Calculations on the reaction O-H* + HfCp(OMe)3 → O-Hf(OMe)3* + CpH (HfCp(OMe)3 = (cyclopentadienyl)trimethoxohafnium) at a full inhibitor layer of acetic acid (bound by AcOH + OH* → C2H3O2* + H2O; 6.7 per nm²), less one molecule per cell, on a-HfO2 (6.7 OH/nm²) (at a gas pressure of 10 Pa, in a 1.19 nm² simulation cell) with transition-state theory on HSE06-D3(BJ)//r²SCAN+rVV10 (remark: not checked against measurements; a surface atom is drawn up, over an unknown barrier; an unconfirmed saddle; one patch of a glass that a learned potential made; with estimated vibrations) yield a log10 of the rate constant of the reaction from the adsorbed state in s⁻¹ (250 °C) of -9.2. With transition-state theory on optB88-vdW//r²SCAN+rVV10, we obtain for the reaction [C2H5S]* + HfCl4 → Cl* + [C2H5S]HfCl3 at a full inhibitor layer of diethyl disulfide (bound by Et2S2 → 2 C2H5S*; 2.7 per nm²) on bare Cu(111) (1.48 nm² cell, gas at 10 Pa) (remark: not checked against measurements; from a constrained structure, not a true saddle; the products lie above the transition state; the top may be a constrained point on the way into the layer; with estimated vibrations) a Arrhenius activation energy of the reaction from the adsorbed state (250 °C) of 0.10 eV, a log10 of the rate constant of the reaction from the adsorbed state in s⁻¹ (250 °C) of 11.5 and a log10 of the reaction probability per collision (250 °C) of -5.3. With optB88-vdW//r²SCAN+rVV10, we obtain for tris(cyclopentadienyl)lanthanum adsorbed on a full inhibitor layer of butanethiol (bound by BuSH → C4H9S* + ½ H2; 6.1 per nm²), less one molecule per cell, on W(110) (clean surface) (A = 1.48 nm² per cell) (remark: not checked against measurements; the reference layer relaxed to a lower form) a molecular adsorption energy (negative if bound) of -1.02 eV. Calculations on the reaction Ru(acac)2(CO)2 → C12H13O6Ru* + H* (by C-H scission, with the H going to the surface's N; Ru(acac)2(CO)2 = bis(acetylacetonato)dicarbonylruthenium) at a full inhibitor layer of bis(dimethylamino)dimethylsilane (bound by SiMe2(NMe2)2 → SiC4H12N* + C2H6N*; 1.1 per nm²), less one molecule per cell, on clean TiN(100) (at a gas pressure of 10 Pa, in a 1.78 nm² simulation cell) with transition-state theory on r²SCAN+rVV10 (remark: not checked against measurements; with estimated vibrations) yield a Arrhenius activation energy of the reaction from the adsorbed state (250 °C) of 1.14 eV, a log10 of the prefactor of the reaction from the adsorbed state in s⁻¹ (250 °C) of 13.1, a log10 of the rate constant of the reaction from the adsorbed state in s⁻¹ (250 °C) of 2.1, a log10 of the reverse rate constant in s⁻¹ (250 °C) of 12.4 and a log10 of the forward rate per site in s⁻¹, ignoring the reverse reaction (250 °C) of 2.1. With r²SCAN+rVV10, we obtain for the reaction C7H5O2* + H* → C6H6 + CO2* at a full inhibitor layer of benzoic acid (bound by PhCOOH + OH* → C7H5O2* + H2O; 0.7 per nm²) on SiOCH model surface of methylated a-SiO2 (2.8 Si-CH3/nm², 1.4 OH/nm²) (A = 1.45 nm² per cell) (remark: this method missed its lab check on layers' densities and losses; one patch of a glass that a learned potential made; the slab may have a lower form) a reaction energy (to the separated products) of 2.47 eV. With r²SCAN+rVV10, we obtain for H2 adsorbed on amorphous Si3N4 with 4.3 NH2 and 4.3 NH per nm², carrying the product of N-H* + Ru(acac)3 → N-Ru(acac)2* + Hacac (A = 2.33 nm² per cell) (remark: one patch of a glass that a learned potential made; the slab has a lower form) a change in the cell's dipole moment on adsorption (positive if its positive end points outward) of -0.01 e Å, a zero-point correction to the adsorption energy of 0.05 eV and a harmonic entropy of adsorption (250 °C, 1 bar) of -73 J/(mol K). Calculations on tris(acetylacetonato)ruthenium adsorbed on a full inhibitor layer of butanethiol (bound by BuSH → C4H9S* + ½ H2; 5.7 per nm²) on Ru(0001) (clean surface) (A = 1.57 nm² per cell) with transition-state theory on optB88-vdW//r²SCAN+rVV10 (remark: not checked against measurements; with estimated vibrations) yield a log10 of the rate constant of molecular desorption in s⁻¹ (150 °C) of 8.6, a log10 of the rate constant of molecular desorption in s⁻¹ (250 °C) of 10.7 and a log10 of the rate constant of molecular desorption in s⁻¹ (350 °C) of 12.1.